| compound | space group | functional | result |
|---|---|---|---|
| HfZrFe | C2/m | r2SCAN meta-GGA | average QTAIM atomic volume of Hf 17.9 Å^3; average QTAIM atomic volume of Zr 18.5 Å^3; average QTAIM atomic volume of Fe 19.8 Å^3 |
| Hf10FeSb5 | I422, no. 97 | r2SCAN meta-GGA | average QTAIM atomic volume of Hf 17.3 Å^3; average QTAIM atomic volume of Fe 19.0 Å^3; average QTAIM atomic volume of Sb 28.4 Å^3 |
| Ba3Pd3In | Cmcm, no. 63 | r2SCAN meta-GGA | average QTAIM atomic volume of Ba 29.5 Å^3; average QTAIM atomic volume of Pd 29.2 Å^3; average QTAIM atomic volume of In 29.4 Å^3 |
| Ba2HoSbO6 | Fm-3m, no. 225 | r2SCAN meta-GGA | average QTAIM atomic volume of Ba 22.7 Å^3; average QTAIM atomic volume of Ho 12.3 Å^3; average QTAIM atomic volume of Sb 8.7 Å^3; average QTAIM atomic volume of O 13.7 Å^3 |
| NaTl3Te2 | C2/m, no. 12 | r2SCAN+rVV10 | average QTAIM atomic volume of Na 10.7 Å^3; average QTAIM atomic volume of Tl 36.7 Å^3; average QTAIM atomic volume of Te 47.8 Å^3 |
| CuN4H12I4 | C2/m, no. 12 | r2SCAN+U+rVV10 | average QTAIM atomic volume of Cu 11.0 Å^3; average QTAIM atomic volume of N 15.4 Å^3; average QTAIM atomic volume of H 3.9 Å^3; average QTAIM atomic volume of I 48.6 Å^3 |
| Sc12Co5Sb | Immm, no. 71 | r2SCAN meta-GGA | average QTAIM atomic volume of Sc 14.0 Å^3; average QTAIM atomic volume of Co 26.1 Å^3; average QTAIM atomic volume of Sb 40.8 Å^3 |
| La2RuZn6 | C2/m | r2SCAN meta-GGA | average QTAIM atomic volume of La 22.6 Å^3; average QTAIM atomic volume of Ru 21.6 Å^3; average QTAIM atomic volume of Zn 17.9 Å^3 |
| Y4PtAsSe2 | P2/m | r2SCAN meta-GGA | average QTAIM atomic volume of Y 15.7 Å^3; average QTAIM atomic volume of Pt 34.8 Å^3; average QTAIM atomic volume of As 33.3 Å^3; average QTAIM atomic volume of Se 32.7 Å^3 |
| Tl4MoF7 | C2/m, no. 12 | r2SCAN+U | average QTAIM atomic volume of Tl 30.9 Å^3; average QTAIM atomic volume of Mo 12.9 Å^3; average QTAIM atomic volume of F 15.7 Å^3 |
| Y2PaMoO8 | Cmmm, no. 65 | r2SCAN meta-GGA | average QTAIM atomic volume of Y 12.4 Å^3; average QTAIM atomic volume of Pa 16.1 Å^3; average QTAIM atomic volume of Mo 9.9 Å^3; average QTAIM atomic volume of O 14.7 Å^3 |
| CeMgPN | R-3m, no. 166 | r2SCAN meta-GGA | average QTAIM atomic volume of Ce 18.2 Å^3; average QTAIM atomic volume of Mg 6.1 Å^3; average QTAIM atomic volume of P 34.4 Å^3; average QTAIM atomic volume of N 15.3 Å^3 |
| RhZn3 | I4/mmm | r2SCAN meta-GGA | average QTAIM atomic volume of Rh 17.4 Å^3; average QTAIM atomic volume of Zn 12.1 Å^3 |
| Pd2Ag | I4/mmm, no. 139 | r2SCAN meta-GGA | average QTAIM atomic volume of Pd 15.7 Å^3; average QTAIM atomic volume of Ag 15.4 Å^3 |
| Mg3Au4Ga2 | C2/m, no. 12 | r2SCAN meta-GGA | average QTAIM atomic volume of Mg 5.9 Å^3; average QTAIM atomic volume of Au 27.9 Å^3; average QTAIM atomic volume of Ga 16.6 Å^3 |
| Mg14AlSb | P-6m2, no. 187 | r2SCAN meta-GGA | average QTAIM atomic volume of Mg 12.6 Å^3; average QTAIM atomic volume of Al 54.2 Å^3; average QTAIM atomic volume of Sb 50.7 Å^3 |
| BeAl2Po4 | I-4, no. 82 | r2SCAN+rVV10 | average QTAIM atomic volume of Be 4.1 Å^3; average QTAIM atomic volume of Al 11.0 Å^3; average QTAIM atomic volume of Po 48.5 Å^3 |
| Ba3Zn3Al | Cmcm | r2SCAN meta-GGA | average QTAIM atomic volume of Ba 32.5 Å^3; average QTAIM atomic volume of Zn 30.6 Å^3; average QTAIM atomic volume of Al 29.1 Å^3 |
| Na2HgIn2Cl6 | C2/m, no. 12 | r2SCAN+rVV10 | average QTAIM atomic volume of Na 9.5 Å^3; average QTAIM atomic volume of Hg 42.5 Å^3; average QTAIM atomic volume of In 22.1 Å^3; average QTAIM atomic volume of Cl 33.9 Å^3 |
| half-Heusler ScPdSb | F-43m | r2SCAN meta-GGA | average QTAIM atomic volume of Sc 11.7 Å^3; average QTAIM atomic volume of Pd 22.8 Å^3; average QTAIM atomic volume of Sb 29.3 Å^3 |
| NdMgPt | P-62m, no. 189 | r2SCAN meta-GGA | average QTAIM atomic volume of Nd 21.2 Å^3; average QTAIM atomic volume of Mg 7.7 Å^3; average QTAIM atomic volume of Pt 38.9 Å^3 |
| Zr3TaFe8 | R3m, no. 160 | r2SCAN meta-GGA | average QTAIM atomic volume of Zr 14.1 Å^3; average QTAIM atomic volume of Ta 17.1 Å^3; average QTAIM atomic volume of Fe 14.4 Å^3 |
| Ti6PdSb2 | P-62m | r2SCAN meta-GGA | average QTAIM atomic volume of Ti 12.9 Å^3; average QTAIM atomic volume of Pd 25.9 Å^3; average QTAIM atomic volume of Sb 29.4 Å^3 |
| C6H6O5S | P2_1/c, no. 14 | r2SCAN+rVV10 | average QTAIM atomic volume of C 9.5 Å^3; average QTAIM atomic volume of H 4.3 Å^3; average QTAIM atomic volume of O 16.8 Å^3; average QTAIM atomic volume of S 14.3 Å^3 |